Simulation summary

Compound  Space group  Method  Result
SnMoSe$_{4}$  P$\bar{6}$m2, hexagonal  DFT-LDA  DOS within ~0.2 eV of E$_{F}$ 0.313 states/eV per atom
NbCo$_{2}$Ni  P4/mmm, tetragonal  WC  DOS within ~0.2 eV of E$_{F}$ 0.655 states/eV per atom; average Fermi velocity 2.434 10⁵ m/s; near-E$_{F}$ spin polarization -51.15 %; maximum spin magnetic moment on a single atom 0.395 Bohr magnetons
Ti2SSe3  P3m1  DFT-LDA  DOS within ~0.2 eV of E$_{F}$ 0.306 states/eV per atom; G$_{VRH}$ 32.28 GPa; Hill Young's modulus E$_{H}$ 78.76 GPa; elastic constant C$_{11}$ 136.2 GPa; elastic constant C$_{12}$ 31.94 GPa; elastic constant C$_{13}$ 17.49 GPa
carborundum  Cm, monoclinic  GGA-PBEsol  DOS within ~0.2 eV of E$_{F}$ 0.190 states/eV per atom